Simulation summary

## NaAlOSe in Pmc2_1
r2SCAN meta-GGA results
first-neighbor distance r(Al–O): 1.75 Å
first-neighbor distance r(Al–Se): 2.41 Å
first-neighbor distance r(Na–O): 2.46 Å

## C3H5N2NaO4S in P2_1/c
r²SCAN+rVV10 results
first-neighbor distance r(O–H): 0.97 Å
first-neighbor distance r(N–H): 1.03 Å
first-neighbor distance r(C–H): 1.08 Å
first-neighbor distance r(C–N): 1.33 Å
shortest C–C bond length: 1.38 Å
first-neighbor distance r(O–S): 1.46 Å

## CsRbThCl6 in P-31c
r²SCAN+rVV10 results
first-neighbor distance r(Th–Cl): 2.69 Å
first-neighbor distance r(Rb–Cl): 3.29 Å
first-neighbor distance r(Cs–Cl): 3.42 Å

## Hf4AuC3 in P6_3/mmc
r2SCAN meta-GGA results
first-neighbor distance r(Hf–C): 2.25 Å
first-neighbor distance r(Hf–Au): 2.93 Å

## TiAuAl in F-43m
r2SCAN meta-GGA results
first-neighbor distance r(Au–Al): 2.63 Å
first-neighbor distance r(Ti–Au): 2.63 Å

## Hf3Mn2Cu in P4/mmm
r2SCAN meta-GGA results
first-neighbor distance r(Hf–Cu): 2.80 Å
first-neighbor distance r(Hf–Mn): 2.84 Å

## Ti3N2 in R-3c
r2SCAN meta-GGA results
first-neighbor distance r(Ti–N): 2.07 Å

## CaEu3N2H2 in Cm
r2SCAN meta-GGA results
first-neighbor distance r(Ca–N): 2.45 Å
first-neighbor distance r(Eu–N): 2.48 Å
first-neighbor distance r(Ca–H): 2.57 Å

## Sr6Ir5O15 in R32
r2SCAN meta-GGA results
first-neighbor distance r(Ir–O): 2.01 Å
first-neighbor distance r(Sr–O): 2.47 Å

## Mn3VSb2(PO4)6 in R3
r²SCAN+U results
first-neighbor distance r(P–O): 1.50 Å
first-neighbor distance r(Mn–O): 1.85 Å
first-neighbor distance r(V–O): 1.87 Å
first-neighbor distance r(Sb–O): 2.04 Å

## C7H10FN3O3S in P-1
r²SCAN+rVV10 results
first-neighbor distance r(H–N): 1.01 Å
first-neighbor distance r(C–H): 1.08 Å
first-neighbor distance r(C–N): 1.33 Å
first-neighbor distance r(C–F): 1.35 Å
shortest C–C bond length: 1.38 Å
first-neighbor distance r(O–S): 1.46 Å

## BaMg2As2 in Pnma
r²SCAN+rVV10 results
first-neighbor distance r(Mg–As): 2.61 Å
first-neighbor distance r(Ba–As): 3.37 Å

## Y2PtCuGa4 in Amm2
r2SCAN meta-GGA results
shortest Ga–Ga bond length: 2.53 Å
first-neighbor distance r(Cu–Ga): 2.58 Å
first-neighbor distance r(Pt–Ga): 2.63 Å
first-neighbor distance r(Y–Cu): 2.91 Å
first-neighbor distance r(Y–Pt): 2.91 Å

## FrNiPdF5 in Imma
r²SCAN+U results
first-neighbor distance r(Pd–F): 1.97 Å
first-neighbor distance r(Ni–F): 2.01 Å
first-neighbor distance r(Fr–F): 3.01 Å

## BaIn6Ge2 in P4/mmm
r2SCAN meta-GGA results
shortest Ge–Ge bond length: 2.54 Å
first-neighbor distance r(In–Ge): 2.97 Å
shortest In–In bond length: 3.28 Å
first-neighbor distance r(Ba–Ge): 3.52 Å

## RbNaGeF6 in P312
r2SCAN meta-GGA results
first-neighbor distance r(Ge–F): 1.81 Å
first-neighbor distance r(Na–F): 2.29 Å
first-neighbor distance r(Rb–F): 2.81 Å